Computed values

| crystal | space group | system | theory | mean distance from Sr to its 12 nearest neighbours [Å] |
|---|---|---|---|---|
| CaSrGe2O6 | Pmma | 2/2 SL | HSE | 2.678 |